## Fe6IrGa (R-3m), neutral Ir vacancy, 32-atom cell
GGA-PBEsol results
density of states within about 0.4 eV of the Fermi level: 0.850 states/eV per atom
spin polarisation near the Fermi level: -20.03 %
net spin moment of the cell: 59.39 μB
largest spin moment on one atom: 2.660 μB

## orthorhombic AgO$_3$Pd (#65), neutral palladium-on-silver antisite defect (8-fold site), 30-atom simulation cell
HSEsol results
density of states within about 0.4 eV of the Fermi level: 0.239 states/eV per atom

## tetragonal CoNi$_4$Pt$_5$ (#123), platinum-site zinc (site 2 of 3), dopant: Zn, 20%
r²SCAN results
density of states within about 0.4 eV of the Fermi level: 0.933 states/eV per atom
spin polarisation near the Fermi level: -51.41 %
net spin moment of the cell: 5.878 μB
largest spin moment on one atom: 2.130 μB

## tetragonal Ir$_2$TaTi (#123)
HISS results
density of states within about 0.4 eV of the Fermi level: 0.201 states/eV per atom